1. Ho₃Ru₂Ge₃ (010) surface in Cmcm, orthorhombic, terminated by 2 Ho, with 2 Ge beneath: r²SCAN work function 3.0 eV
2. YMoN3 in C2/c, (001) surface, ending in N over 2 N, from the bulk band edges: HSE06 E_vac − E_CBM 4.3 eV
3. rutile tin(IV) oxide in P4₂/mnm, tetragonal, F–Al complex (F_{O}–Al_{Sn}): HSE06 pair binding energy for Fermi energy at the valence band edge (positive if bound) 0.14 eV, pair binding energy for Fermi energy at mid-gap (positive if bound) 0.80 eV, pair binding energy for Fermi energy at the conduction band edge (positive if bound) 0.80 eV, pair binding energy for neutral defects (positive if bound) 2.89 eV
4. graţianite (Bi₂MnS₄), (31-2) facet, S-terminated, with Bi, S and BiS₂ beneath: r²SCAN atom-projected moment m of the Mn atoms closest to the surface 4.24 μB
5. C₇H₇ClCuN in P2₁/c, monoclinic: r²SCAN+rVV10 exfoliation energy per unit area 14.2 meV/Å², E_exf per atom 31 meV atom⁻¹, monolayer E_vac − E_VBM 5.08 eV, χ (monolayer) 2.87 eV
6. ZnBe2S3 in Fdd2, Zn vacancy, in the growth that favours it most: r²SCAN with HSE06 band edges (remark: further charges may be stable) midgap formation energy 0.86 eV
7. Sr₃B₂S₆ (001) surface in C2/c, monoclinic, S-terminated, with Sr beneath: r²SCAN Δz of surface S (positive away from the slab center) 0.02 angstrom
8. Ra₂SrSe₃ in P-3m1, trigonal, F at the Se position, 2d (1/3, 2/3, z) with z = 0.85, growth limit where the defect's ΔHf is lowest: r²SCAN+rVV10 with HSE06 band edges midgap formation energy -0.26 eV
9. MgZnSe2 in Pmc21, Li on Mg's site: r²SCAN+rVV10 with HSE06 band edges (remark: further charges may be stable) emission FWHM at 300 K for electron capture in charge state 0 0.35 eV
10. AgZnVO4 in I-4, Sr on Ag's site: r²SCAN with HSE06 band edges (remark: further charges may be stable) 300 K emission peak width (FWHM) for capture of a VBM hole by the 0 charge state 0.55 eV
11. CdSnF6 in R-3, Sb on Sn's site: r²SCAN with HSE06 band edges number of unpaired electrons per defect of charge +1 0.00, number of unpaired electrons per defect of charge 0 1, number of unpaired electrons per defect of charge -1 0.00
12. RbHg2NpBr8 in P-1: r²SCAN+rVV10 energy above hull (E_hull) 77 meV atom⁻¹, energy of cohesion 2.79 eV per atom, crystal density 5.38 g/cm³, energy of formation including the spin-orbit interaction -1.171 eV per atom
13. Y₂ZrS₅ (001) surface in Pnma, orthorhombic, S-terminated, with 3 S beneath, from the bulk band edges: r²SCAN E_vac − E_CBM 4.7 eV
14. tetragonal copper cadmium germanium selenide, Se-site vacancy, Δμ at the growth limit of lowest defect ΔHf: r²SCAN with HSE06 band edges (remark: further charges may be stable) midgap formation energy 1.62 eV
15. ordered ZnTe₀.₂Se₀.₈ in I-4m2, tetragonal, neutral Se-site vacancy, Wyckoff 4f, x = 0, y = 0.5, z = 0.65, selenium-rich growth conditions: r²SCAN unrelaxed defect formation energy 4.56 eV, net moment change 0.0 μB
16. ScWO₄ (131) surface in Cmmm, orthorhombic, O-terminated, with O and ScW beneath: r²SCAN+U atom-projected moment m of the W atoms closest to the surface 0.36 μB